Calculated properties

According to CCSD(T)//PBE0-D3(BJ), gaseous AlI3 (10 Pa in 100 Pa of N2) (remark: not checked against measurements) has a log10 of the equilibrium fraction of formula units present as monomers at 100 °C of -0.7, a log10 of the equilibrium fraction of formula units present as monomers at 200 °C of 0.0, a log10 of the equilibrium fraction of formula units present as monomers at 300 °C of 0.0 and a log10 of the equilibrium fraction of formula units present as monomers at 400 °C of 0.0.
According to r2SCAN-D4//PBE0-D3(BJ), gaseous TaI5 (10 Pa in 100 Pa of N2) (remark: not checked against measurements) has a log10 of the equilibrium fraction of formula units present as monomers at 100 °C of 0.0, a log10 of the equilibrium fraction of formula units present as monomers at 200 °C of 0.0, a log10 of the equilibrium fraction of formula units present as monomers at 300 °C of 0.0 and a log10 of the equilibrium fraction of formula units present as monomers at 400 °C of 0.0.
According to ωB97M(2)//PBE0-D3(BJ), gaseous HfI4 (10 Pa in 100 Pa of N2) (remark: not checked against measurements) has a log10 of the equilibrium fraction of formula units present as monomers at 100 °C of 0.0, a log10 of the equilibrium fraction of formula units present as monomers at 200 °C of 0.0, a log10 of the equilibrium fraction of formula units present as monomers at 300 °C of 0.0 and a log10 of the equilibrium fraction of formula units present as monomers at 400 °C of 0.0.
According to r2SCAN-D4//PBE0-D3(BJ), gaseous Sc(N(CH3)2)3 (10 Pa in 100 Pa of N2) (remark: not checked against measurements) has a log10 of the equilibrium fraction of formula units present as monomers at 100 °C of -10.0, a log10 of the equilibrium fraction of formula units present as monomers at 200 °C of -6.5, a log10 of the equilibrium fraction of formula units present as monomers at 300 °C of -4.2 and a log10 of the equilibrium fraction of formula units present as monomers at 400 °C of -2.6.
At the PBE0-D3(BJ) level, gaseous TiF4 (10 Pa in 100 Pa of N2) (remark: not checked against measurements) shows a log10 of the equilibrium fraction of formula units present as monomers at 100 °C of 0.0, a log10 of the equilibrium fraction of formula units present as monomers at 200 °C of 0.0, a log10 of the equilibrium fraction of formula units present as monomers at 300 °C of 0.0 and a log10 of the equilibrium fraction of formula units present as monomers at 400 °C of 0.0.
According to ωB97M-V//PBE0-D3(BJ), gaseous NbCl5 (10 Pa in 100 Pa of N2) (remark: not checked against measurements) has a log10 of the equilibrium fraction of formula units present as monomers at 100 °C of 0.0, a log10 of the equilibrium fraction of formula units present as monomers at 200 °C of 0.0, a log10 of the equilibrium fraction of formula units present as monomers at 300 °C of 0.0 and a log10 of the equilibrium fraction of formula units present as monomers at 400 °C of 0.0.